* monoclinic TaMo3S5Se3 [Pm, no. 6], point defect Cl_S (site 3 of 5), with 10% chlorine: PBE+D3(BJ) lattice constant a 5.595 Å, lattice constant b 3.230 Å, lattice constant c 12.31 Å, mean distance from the doped site to its 3 nearest neighbours 2.490 Å, change in volume per atom 0.111 %
* α-elemental iron: rSCAN density of states within about 0.4 eV of the Fermi level 0.744 states/eV per atom, spin polarisation near the Fermi level -64.90 %, largest spin moment on one atom 2.698 μB; vs lab value: ordered moment = 2.175 μB (α, for Fe, 300 K, spin moment)
* rock-salt HfC [Fm-3m], (001) surface, 9.2 Å film: PBEsol surface energy 2.0 J/m2; vs lab value: HfC (phase not stated): mean surface energy = 1.825 J/m² (1773 K, multiphase equilibrium)
* rhombohedral yttrium monoaluminate [R32, no. 155], neutral point defect V_O (next to 2 Al and 2 Y), 40-atom host supercell: LDA theoretical widest gap near the Fermi level 2.615 eV, theoretical gap between filled and empty levels 1.078 eV